Compound  System  Functional  Remark  Molecular adsorption energy, E(surface + molecule) − E(surface) − E(molecule) [eV]
methylated a-SiO2 representing SiOCH, with surface densities of 2.8 nm⁻² for Si-CH3 and 1.4 nm⁻² for OH  pivalic acid adsorbed, 1.45 nm² cell  HSE06-D3(BJ)//r2SCAN+rVV10  not checked against measurements; one patch of a glass that a learned potential made; the slab may have a lower form  -0.92